Simulation summary

Task: estimate the DFT-r2SCAN result for AuZnSr4 (P4/mmm).
Answer: lowest zone-center optical phonon frequency (negative if imaginary) 19.10 cm⁻¹

Task: estimate the HSE06+D3(BJ) result for ordered Zr0.5Ti0.5Te2 (P2/m) (+2.4% biaxial strain in (100), no Poisson relaxation).
Answer: lowest zone-center optical phonon frequency (negative if imaginary) 64.25 cm⁻¹

Q: What does BEEF-vdW give for Rh3Ga2Al (P4/mmm)?
A: The lowest zone-center optical phonon frequency (negative if imaginary) is 80.95 cm⁻¹.

Q: What does DFT-r2SCAN give for lanthanum yttrium oxide (P3m1)?
A: The lowest zone-center optical phonon frequency (negative if imaginary) is 119.6 cm⁻¹, the mean κ_lat (T = 300 K) is 4.652 W/(m K), the κph(300 K) perpendicular to the c axis is 4.567 W/(m K), the lattice thermal conductivity parallel to c (300 K) is 4.822 W/(m K) and the directionally averaged lattice thermal conductivity at room temperature without isotope scattering is 4.653 W/(m K).

Task: estimate the HSE03 result for Pd2Cd3 (P-3m1).
Answer: lowest zone-center optical phonon frequency (negative if imaginary) 80.57 cm⁻¹

Task: estimate the DFT-r2SCAN result for Pb3Fe3Ru3TiHf2 (Imm2).
Answer: lowest zone-center optical phonon frequency (negative if imaginary) 87.99 cm⁻¹

Task: estimate the DFT-r2SCAN result for SnCoAg2 (P63/mmc) (at the lattice parameters of Mg2CoSn) (remark: doubtful).
Answer: lowest zone-center optical phonon frequency (negative if imaginary) -100.5 cm⁻¹

Q: What does rVV10 give for ordered AuBr0.5I0.5 (P-421m) (at 2 gigapascals)?
A: The lowest zone-center optical phonon frequency (negative if imaginary) is 24.24 cm⁻¹.

Task: estimate the DFT-PBEsol result for Lu3YC2F4 (Cm).
Answer: lowest zone-center optical phonon frequency (negative if imaginary) 97.50 cm⁻¹

Task: estimate the HISS result for Ni5Ti (Cmmm).
Answer: lowest zone-center optical phonon frequency (negative if imaginary) 175.0 cm⁻¹

Task: estimate the PET-OMat-S (machine-learned potential) result for ZnScMg2 (F-43m).
Answer: lowest zone-center optical phonon frequency (negative if imaginary) 133.0 cm⁻¹

Task: estimate the DFT-PBEsol result for beta-bismuth tetratitanate ((001) biaxial strain, ε = +1%).
Answer: lowest zone-center optical phonon frequency (negative if imaginary) -36.15 cm⁻¹

Q: What does MACE-MPA-0 (machine-learned potential) give for antimony(III) telluride (P21/m)?
A: The lowest zone-center optical phonon frequency (negative if imaginary) is 27.71 cm⁻¹.

Task: estimate the DFT-HSE06 result for PbSi4C (Imm2) (-3.6% uniaxial strain along [010]).
Answer: lowest zone-center optical phonon frequency (negative if imaginary) 59.38 cm⁻¹

Q: What does DFT-HSE06 give for indium(III) phosphate (Cmmm) (+1.8% shear deformation between [010] and [100]) (remark: doubtful: two programs disagree under PBEsol)?
A: The lowest zone-center optical phonon frequency (negative if imaginary) is 35.51 cm⁻¹.

Task: estimate the SG4 result for AlCuBaSi2 (I-4m2).
Answer: lowest zone-center optical phonon frequency (negative if imaginary) 51.54 cm⁻¹

Q: What does DFT-r2SCAN give for chalcopyrite copper gallium disulfide (I-42d) ((001) biaxial strain, ε = -0.75%)?
A: The lowest zone-center optical phonon frequency (negative if imaginary) is 84.37 cm⁻¹.

Task: estimate the DFT-r2SCAN result for RuCuAg2 (P4mm).
Answer: lowest zone-center optical phonon frequency (negative if imaginary) 79.47 cm⁻¹

Task: estimate the DFT-r2SCAN result for ordered AlP0.25As0.75 (Pmm2) (-3% [001] uniaxial strain).
Answer: lowest zone-center optical phonon frequency (negative if imaginary) 96.11 cm⁻¹, mean κ_lat (T = 300 K) 58.02 W/(m K) and directionally averaged lattice thermal conductivity at room temperature without isotope scattering 58.02 W/(m K)

Task: estimate the WC result for α′-InAg3 (Pm-3m) (-1% [111] uniaxial strain) (remark: doubtful: the k-mesh, or the interpolation on it, may be too coarse).
Answer: lowest zone-center optical phonon frequency (negative if imaginary) 99.74 cm⁻¹

Q: What does DFT-PBEsol give for Ag2Mg2Sr2Si3Ge (C2)?
A: The lowest zone-center optical phonon frequency (negative if imaginary) is 83.14 cm⁻¹.

Q: What does GFN1-xTB (tight binding) give for B4N2AsP (Pm) (at 4.5 gigapascals)?
A: The lowest zone-center optical phonon frequency (negative if imaginary) is 171.4 cm⁻¹.

Task: estimate the DFT-HSE06 result for ScZrTaO6 (P42nm) (+2.4% biaxial strain in the (001) plane, other dimensions held).
Answer: lowest zone-center optical phonon frequency (negative if imaginary) 50.84 cm⁻¹

Q: What does r2SCAN+D3(BJ)-ATM give for NbBiBa2O6 (C2/m)?
A: The lowest zone-center optical phonon frequency (negative if imaginary) is 57.51 cm⁻¹, the average electronic part of the relative permittivity is 5.471 and the isotropically averaged refractive index n(λ → ∞) is 2.339.

Task: estimate the SevenNet-l3i5 (machine-learned potential) result for ZnCuTiMg (F-43m).
Answer: lowest zone-center optical phonon frequency (negative if imaginary) 121.3 cm⁻¹

Task: estimate the PET-MAD-S 1.6 (machine-learned potential) result for Al3Ga2In2As7 (R3m).
Answer: lowest zone-center optical phonon frequency (negative if imaginary) 29.84 cm⁻¹

Task: estimate the DFT-PBEsol result for CuGaOS (R-3m).
Answer: lowest zone-center optical phonon frequency (negative if imaginary) -46.91 cm⁻¹

Q: What does MACE-MPA-0+D3(BJ) (machine-learned potential) give for Zn3HgBeS3Te2 (Cm)?
A: The lowest zone-center optical phonon frequency (negative if imaginary) is 30.14 cm⁻¹.

Q: What does DFT-PBEsol give for Zn3Mg3Se5Te (P3m1)?
A: The lowest zone-center optical phonon frequency (negative if imaginary) is 25.49 cm⁻¹.

Task: estimate the DFT-r2SCAN result for cubic antiperovskite PbSr3O.
Answer: lowest zone-center optical phonon frequency (negative if imaginary) 71.91 cm⁻¹

Task: estimate the MACE-MPA-0+D3(BJ) (machine-learned potential) result for Sn3SSe5 (R3) (+1.2% shear deformation between [1-100] and [11-20]).
Answer: lowest zone-center optical phonon frequency (negative if imaginary) 59.74 cm⁻¹

Task: estimate the DFT-PBEsol result for PdLa2Mg2 (I4/mmm) ((001) biaxial strain, ε = +1.5%).
Answer: lowest zone-center optical phonon frequency (negative if imaginary) 48.13 cm⁻¹